Computed values

Formula & Symmetry & Case & Method & Remark & Lattice thermal conductivity at 300 K with defect scattering from force-constant changes only (defect mass neglected) [W/(m K)] \\
\hline
4H-SiC & P63mc & interstitial W, 4H polytype, neutral, 1e20 defects/cm³, averaged over directions & HSE06 (partly with r²SCAN force constants) + T-matrix and Boltzmann transport & the same calculation in r2SCAN missed its lab check; from a small supercell, whose images affect the defect strongly & 237 \\